Computed values

Calculations on LiNbO3-type zinc metatitanate (R3c) with GGA-PBE yield a formation enthalpy of -2.37 eV atom⁻¹. When ZnTiO3 (R-3) is measured, the formation enthalpy is -309.1 kcal/mol (298 K).
Calculations on HgPNI2 (Amm2) (at 2 GPa) with rev-vdW-DF2 yield a maximum distance from I to its first-shell neighbors of 3.012 Å and a change in cell volume of -12.27 %.
With SevenNet-0 (machine-learned potential), we obtain for Ga2AlAs3 (C2221) a VRH shear modulus G of 28.73 GPa, a VRH Young's modulus of 74.51 GPa, a maximum zone-centre vibrational frequency of the computational cell of 311.9 cm-1, a ΔE relative to the I-4m2 configuration of -2.568 meV atom⁻¹, a Voigt-Reuss-Hill Poisson ratio ν_VRH of 0.296 and a Vickers hardness predicted by an empirical model of 4.339 GPa.
With rSCAN, we obtain for Cd2Bi2Te5 (P-3m1) (+1.5% uniaxial strain along [1-100]) (remark: doubtful) an electronic density of states near the Fermi level (within about 0.2 eV) of 0.071 states/eV per atom.
Calculations on Zn5SSe2Te2 (Imm2) (-2.4% uniaxial strain along [100], other dimensions held) with DFT-LDA yield a hole effective mass m_h* harmonically averaged over directions of 0.197 m₀.
Calculations on sodium tetrathiostannate (Na4SnS4) (P-42_1c) with HSE06@PBE yield a computed lowest direct band-gap energy E_dir of 3.044 eV.
Calculations on RuCoNi3Al5 (Amm2) (uniaxially strained by -3% along [010]) with PET-OMat-S (machine-learned potential) yield an energy difference ΔE with respect to the unstrained lattice of 7.118 meV atom⁻¹ and an applied uniaxial stress (σ > 0 for tension) of -5.916 GPa.
With rev-vdW-DF2, we obtain for HgAsNI2 (Amm2) a formation enthalpy of 0.18 eV atom⁻¹.
Calculations on hexagonal diamond tin (P6_3/mmc) with DFT-LDA yield an incompressibility of 46 GPa. When Sn (β, I41/amd) is measured, the bulk modulus is 58.2 GPa (293 K).
Calculations on cubic BaCl2 (Fm-3m) (+1.5% uniaxial strain along [001], other dimensions held) with GGA-PBEsol (remark: doubtful) yield an electron effective mass of 0.40 m₀.
With revPBE, we obtain for TiHf (P4/mmm) an electronic density of states near the Fermi level (within about 0.2 eV) of 1.627 states/eV per atom and a Fermi velocity averaged over the Fermi surface of 3.731 10⁵ m/s.
Calculations on WMo (Cmmm) (biaxially strained by -1% in the (010) plane) with r²SCAN yield a computed E_gap of 0.00 eV.